crystal & case & theory & remark & result \\
\hline
adsorbate-free Cu(111) against model SiOCH (methylated a-SiO2, 2.8 Si-bound CH3 and 1.4 OH per square nanometre) & initial uptake of bis(hexafluoroacetylacetonato)copper with no inhibitor, precursor at 10 Pa & transition-state theory on optB88-vdW//r2SCAN+rVV10 (no better than guessing on published processes) & r2SCAN+rVV10 missed its lab check on sticking probabilities; first steps on ideal surfaces, not a film's selectivity; one patch of a glass that a learned potential made; the slab may have a lower form; this approach missed its lab check on selectivity; uptake on Cu(111) may be too high & log10 of the ratio of the uptake rate on Cu(111) to that on SiOCH at 250 °C 4.8 \\
TiN(111) + 1 ML O (next-layer N sites) + 1/3 ML H (on O) & reaction Ru(acac)2(CO)2 → Ru(acac)2(CO)* + CO (Ru(acac)2(CO)2 = bis(acetylacetonato)dicarbonylruthenium), 1.62 nm² cell, gas at 10 Pa & transition-state theory on optB88-vdW//r2SCAN+rVV10 & r2SCAN+rVV10 missed its lab check on sticking probabilities; the saddle may be that of another motion; with estimated vibrations & lg(r_net / s⁻¹) per site, competing pathways excluded, T = 150 °C -14.6; lg(r_net / s⁻¹) per site, competing pathways excluded, T = 250 °C -13.1; lg(r_net / s⁻¹) per site, competing pathways excluded, T = 350 °C -12.0; lg(r_net / s⁻¹) per site, competing pathways excluded, T = 450 °C -11.2 \\
clean Cu(111) & reaction [C6H5N]H* + Al(iBu)3 → [C6H5N]Al(iBu)2* + isobutane (Al(iBu)3 = triisobutylaluminium) at a full inhibitor layer of aniline (bound by aniline → C6H6N* + ½ H2; 5.4 per nm²), 1.48 nm² cell, gas at 10 Pa & transition-state theory on rev-vdW-DF2//r2SCAN+rVV10 & not checked against measurements; a lower path may exist; from a constrained structure, not a true saddle; the final products' energy is unknown; with estimated vibrations & lg(r_net / s⁻¹) per site, competing pathways excluded, T = 150 °C -71.7; lg(r_net / s⁻¹) per site, competing pathways excluded, T = 250 °C -58.5; lg(r_net / s⁻¹) per site, competing pathways excluded, T = 350 °C -49.4 \\
clean Ru(0001) & reaction TiBr4 → TiBr3* + Br* at a full inhibitor layer of (dimethylamino)trimethylsilane (bound by SiMe3(NMe2) → SiC5H14N* + ½ H2; 1.9 per nm²), less one molecule per cell,, 1.57 nm² cell, gas at 10 Pa & transition-state theory on rev-vdW-DF2//r2SCAN+rVV10 & not checked against measurements; an unconfirmed saddle; the inhibitors move aside, over an unknown barrier; with estimated vibrations & log k (base 10, k in s⁻¹) for the surface reaction from the adsorbed state at 400 °C 9.1 \\